{"formula": "Mg₇In₂ intermetallic", "sg": "P-31m", "case": "neutral hydrogen interstitial, 27-atom cell", "xc": "MS2", "N(E) within ~0.4 eV of EF [states/eV per atom]": 0.387}
{"formula": "Ge3Si6C", "sg": "R3m", "case": "(11-20) surface, 7.5 Å film", "xc": "DFT-PBEsol", "remark": "doubtful: the cells may differ in a second way, such as a distortion that only some of them made, so their differences needn't come from the stated change", "surface energy γ [J/m2]": 0.95}
{"formula": "Ca3Mg2In3", "sg": "Immm", "xc": "mBEEF", "calculated band-gap energy [eV]": 0.00}
{"formula": "SiAs₂", "case": "2D sheet", "xc": "DFT (LDA)", "electron affinity [eV]": 3.96}
{"formula": "SrAu₂SnSe₄ (strontium gold tin selenide)", "sg": "I222", "case": "(010) face, 11.8 Å film", "xc": "HSE12s", "calculated lowest direct bandgap [eV]": 1.456}
{"formula": "Ti₈MoSi₃C₃", "sg": "Cm", "case": "middle pair", "xc": "DFT-PBEsol", "N(E) within ~0.4 eV of EF [states/eV per atom]": 0.541}
{"formula": "CaPd₆Bi intermetallic", "sg": "P4/mmm", "case": "zirconium-on-calcium substitution, 1 in 4", "xc": "DFT-r2SCAN", "remark": "doubtful: it includes the strain energy of another functional's geometry", "substitution energy [eV]": -1.50}
{"formula": "InAl₂BP₄", "sg": "R3m", "case": "tin-on-aluminum substitution (site 1 of 2), 1 in 8", "xc": "vdW-DF-cx", "remark": "doubtful: it includes the strain energy of another functional's geometry", "substitution energy [eV]": 1.95}
{"formula": "InSiS₃", "case": "2D sheet", "xc": "vdW-DF3-opt2", "calculated band-gap energy [eV]": 1.87}
{"formula": "NbPd₆Cu intermetallic", "sg": "P4/mmm", "case": "neutral palladium on the copper site, 32-atom cell", "xc": "DFT-PBEsol", "N(E) within ~0.4 eV of EF [states/eV per atom]": 0.794}
{"formula": "NaPSe3", "sg": "C2/m", "case": "(010) surface, 7.7 Å film", "xc": "DFT-PBEsol", "ionization potential (IP) [eV]": 4.40}
{"formula": "RuRh₃ intermetallic", "case": "(100) thin film, about 8 Å thick, with Fe for the outermost Ru", "xc": "DFT-r2SCAN", "magnetic moment per atom [μB/atom]": 0.50}